* ZnEt2 adsorbed on Ru(0001), with a quarter layer of O in hcp hollows (2×2), coverage 0.57 per nm², intact: rev-vdW-DF2 (remark: not checked against measurements; at best metastable, as a reacted form is lower in r2SCAN+rVV10) Ead (negative values indicate attraction to the surface) -1.17 eV
* single Cl-for-O substitution in a low-density model of amorphous InGaZnO4 at 5.24 g/cm³, oxygen position formerly bound to one gallium (1.82 Å) and two indium atoms (2.15, 2.19 Å): DD-PBE0 (remark: a learned potential made the glass; not checked against measurements; one site in one model) O-vacancy filling reaction energy vs. ½Cl2 (q_empty = 0, q_filled = +1, EF at CBM, favorable below zero) -2.09 eV, O-vacancy filling reaction energy vs. ½Cl2 (q_empty = +2, q_filled = +1, EF at CBM, favorable below zero) -3.96 eV
* α-cristobalite SiO2(101) with 4.9 Q³ silanols/nm², C atom (in a molecule with no bond to the surface; bonded to 3 H and N; one of 3 alike) of intact adsorbed NMe3, areal coverage of 0.61 per square nanometer: PBEsol ΔSCF on r²SCAN+rVV10 geometries (remark: not checked against measurements) core-level C 1s binding-energy shift (relative to C bonded to 3 H and N in gaseous NMe3) 0.27 eV
* loss of one H atom from adsorbed RuH2 to the surface, forming RuH* and H*, on Al-terminated RuAl(100): r²SCAN+rVV10//rev-vdW-DF2 (remark: the same calculation in rev-vdW-DF2 missed its lab check) intrinsic activation energy of the surface step, from the adsorbed reactant 1.10 eV
* α-Al2O3(0001) surface without adsorbates, band of the rock of CH3 bonded to Si (the highest in wavenumber of 3 such; 3 modes per cell) at the reacting site after the step SiMe3(NMe2) → SiMe3* + NMe2*, 1.4 nm² supercell: r²SCAN+rVV10 (remark: such values missed their lab check in r2SCAN+rVV10; the product may have lower forms) intensity-weighted average harmonic wavenumber 874 cm-1, harmonic band position after H → D exchange 738 cm-1
* unsupported (110) nanosheet comprising 6 cationic layers of t-HfO2 (P42/nmc), both surfaces with 1 × (2 Cl in place of one O) per 26 Å² cell each, indexed to a 3.6 Å × 3.6 Å × 5.2 Å cell: r²SCAN on r²SCAN+rVV10 geometries (remark: not checked against measurements; the film left that phase as it relaxed, and what it became depends on the search; the bare film was held to its symmetry) total-energy change per oxygen atom of the bare film replaced by 2 Cl, with uptake of HCl and release of H2O (exothermic if negative) -2.028 eV
* pre-reaction complex for MoO2Br2 + Si(OH)2(OSiH3)2 → MoO(OSi(OH)(OSiH3)2)(OH)Br2 in the gas phase, singlet; second reactant: a molecular model of a geminal silanol; surface modeled: silica: ωB97X-D3(BJ) hydrogen–oxygen distance for the bond that the reaction cleaves 0.96 Å, Mayer bond order of the H–O bond broken in the reaction 0.91, distance between the Mo and O atoms that become bonded in the reaction 3.99 Å, MBO(Mo–O) for the bond formed during the reaction 0.00, distance between the H and O atoms that become bonded in the reaction 2.29 Å, MBO(H–O) for the bond formed during the reaction 0.00
* oxygen vacancy in 2:1:1 amorphous In-Ga-Zn oxide (In:Ga:Zn cation ratio), N = 171 atoms, sample 5: DD-PBE0 + transition-state theory with r²SCAN prefactors (remark: a learned potential made the glass; not checked against measurements) lg(D / cm² s⁻¹) at 100 °C, Fermi level at EC, with trapping at charge 0 -33.0, lg(D / cm² s⁻¹) at 200 °C, Fermi level at EC, with trapping at charge 0 -26.2, lg(D / cm² s⁻¹) at 300 °C, Fermi level at EC, with trapping at charge 0 -21.7, lg(D / cm² s⁻¹) at 400 °C, Fermi level at EC, with trapping at charge 0 -18.6
* clean Si(001)-2×1, strained by +1.5% in its plane, reaction AsH3(g) → AsH2* + H* (dissociative adsorption) at the two atoms of one dimer (bare Si and bare Si), 2.44 nm² cell: r²SCAN+rVV10 (remark: not checked against measurements) energy of adsorption before reaction, with negative values for bound states -1.01 eV, E(product) − E(separated reactants) -2.56 eV
* NH2/NH-terminated amorphous Si3N4 (4.3 NH2/nm², 4.3 NH/nm²), reaction N-H* + Ru(EtCp)2 → N-Ru(EtCp)* + EtCpH (Ru(EtCp)2 = bis(ethylcyclopentadienyl)ruthenium) at a full inhibitor layer of benzoic acid (bound by PhCOOH + NH2* → C7H5O2* + NH3; 4.3 per nm²), 1.16 nm² surface unit cell: r²SCAN+rVV10 (remark: not checked against measurements; from a constrained structure, not a true saddle; its edge-sharing tetrahedra may be unusually reactive; one patch of a glass that a learned potential made; the slab has a lower form) saddle-point energy relative to the isolated reactants 9.24 eV, activation barrier relative to the adsorbed state 9.94 eV, ΔE‡ shift of the TS level by the inhibitor (inhibited − uninhibited, best site on each) 7.63 eV
* wurtzite ZnO [P63mc], N on O's site, net spin 2 μB at charge +3 and 1 μB at charge +2: HISS (remark: one charge is never the lowest (negative U); such barriers missed their lab check, and real ones can be far lower) activation barrier for capture of an electron at charge +3, Marcus model 0.08 eV, hole capture barrier Eb (classical, CCD, initial charge state q = +2) 0.00 eV, hole capture barrier from Marcus theory (initial charge state +2) 0.00 eV
* pristine Mo(110), surface Mo atom (bonded to 10 Mo, and to Co of the adsorbate; 0.1 Å above the adsorbate-free surface's top heavy atom) beside the adsorbed product of the step CoCp(CO)2 → Co(C5H5)(CO)* + CO*, areal coverage of 0.89 per square nanometer: r²SCAN ΔSCF on r²SCAN+rVV10 geometries (remark: its lab check passed, but had no case like this; the product may have lower forms) Fermi-referenced Mo 3d5/2 XPS binding energy calibrated to a single measured peak 227.91 eV, Mo 3d5/2 binding energy shift relative to the substrate peak 0.01 eV, Mo 3d5/2 initial-state shift vs. the substrate line 0.09 eV, relaxation contribution to the Mo 3d5/2 chemical shift with respect to the substrate peak -0.08 eV
* HI adsorbed at the bare (100) face of cubic TaN, distorted, molecular adsorption, coverage 0.65 nm⁻²: r²SCAN+rVV10 (remark: this method missed its lab check; the thin slab distorts; the surface is metastable, as it has a lower form; at best metastable, as a reacted form is lower in r2SCAN+rVV10) Ead (negative values indicate attraction to the surface) -0.56 eV
* the gas-phase reaction AsH2(tBu) → AsH(tBu) + H: PBE0-D3(BJ) d(As-H) to the leaving ligand in the reactant 1.522 Å, summed Wiberg-Mayer bond order to the departing ligand 0.98, relaxed force constant of the cleaved bond, before cleavage 277 N/m, net Bader charge on the leaving group in the reactant -0.28 e, bond snapping energy (electronic, unrelaxed fragments) 318 kJ mol⁻¹
* H-containing amorphous SiOCN (11 at.% H, simulated as Si40O40N18C10H14), reaction Si-O + H2O → Si-OH + H-O of one molecule with one Si-O bond, at one Si–O–Si linkage of 133°, 1.68 Å breaking bond selected for a low-energy saddle point, target Si bonded to 2 O and 2 C, leaving O to 2 Si: r²SCAN on r²SCAN+rVV10 geometries (remark: not checked against measurements; the glass is a bond-switching model) initial-state energy (molecule next to the bond) referenced to the free gas and the bare glass -0.09 eV
* PH* → H* + P* on Co(0001): r²SCAN+rVV10//rev-vdW-DF2 (remark: the same calculation in rev-vdW-DF2 missed its lab check; the path may rise further; only an estimate, as no saddle converged) intrinsic activation energy of the surface step, from the adsorbed reactant 0.11 eV
* an isolated pair of neutral Ar and Ni atoms, lowest electronic state found, head-on collision, by centre-of-mass energy: scalar-relativistic r²SCAN (remark: not checked against measurements) minimum interatomic separation R_min in a collision at 1 eV 1.910 Å, minimum interatomic separation R_min in a collision at 3 eV 1.643 Å, minimum interatomic separation R_min in a collision at 10 eV 1.396 Å, minimum interatomic separation R_min in a collision at 30 eV 1.164 Å, minimum interatomic separation R_min in a collision at 100 eV 0.900 Å, minimum interatomic separation R_min in a collision at 300 eV 0.693 Å
* AlN [P6_3mc, No. 186], ordered substitutional alloy with B occupying 1/8 of the Al sites, wurtzite-type, uncharged Al7BN8 cell in space group P3m1, under pure shear stress along [-12-10] on (10-10), remaining stresses relaxed: RPBE (remark: not checked against measurements; the functionals may not fail in the same way; earlier instabilities weren't tested; the crystal gives way abruptly) theoretical shear strength at the first true-stress peak 13.6 GPa, γ_eng at τ_peak 12.5 %
* RhCl(PF3)2* + AlH3* → Rh(PF3)2* + AlH3Cl* on Rh(111): harmonic transition-state theory on optB88-vdW//rev-vdW-DF2 (remark: the same calculation in rev-vdW-DF2 missed its lab check on barriers) log10(kf/s⁻¹) at 200 °C, per site at unit coverages 8.9, log10(kf/s⁻¹) at 300 °C, per site at unit coverages 9.5, log10(kf/s⁻¹) at 400 °C, per site at unit coverages 10.0, log10 of the backward rate constant in site⁻¹ s⁻¹ at 300 °C and unit coverages 3.0
* W(CH3)5* dissociation into W(CH3)4* and CH3* on W(110): rev-vdW-DF2 (remark: this method puts whole depositions too far uphill) reaction energy E_rxn, non-interacting separate adsorbates -0.69 eV
* the gas-phase dissociative electron attachment e⁻ + SiCl2(NEtMe) → SiCl(NEtMe) + Cl⁻: ωB97M-V//ωB97X-D3(BJ) (remark: not checked against measurements) thermochemical onset at 0 K -1.00 eV
* HBr adsorbed on Si-terminated Mo3Si(110): rev-vdW-DF2 (remark: some starts fell apart, so it may be short-lived) shortest Br–Mo bond length between adsorbate and surface 2.84 Å, d_Br–H of the adsorbed species 1.46 Å
* the reaction Al(C2H5)2* → Al(C2H5)* + C2H5* on Al/Co-terminated CoAl(110): optB88-vdW//rev-vdW-DF2 (remark: this method puts whole depositions too far uphill) reaction energy E_rxn, non-interacting separate adsorbates -0.36 eV
* wurtzite ZnO with Li on 16.7% of the cation sites and Sc on 16.7% of the cation sites, stress-free, one quasi-random Zn32Li8Sc8O48 cell: r²SCAN (remark: not checked against measurements) longitudinal bulk acoustic wave velocity along the c axis, open circuit 5.87 km/s